{"formula": "LaCeB4C4", "sg": "P4/m", "xc": "LAK", "remark": "doubtful: it includes the strain energy of another functional's geometry", "energy of mixing from CeB2C2 and LaB2C2 in the P4/mbm structure [meV/atom]": 32.57}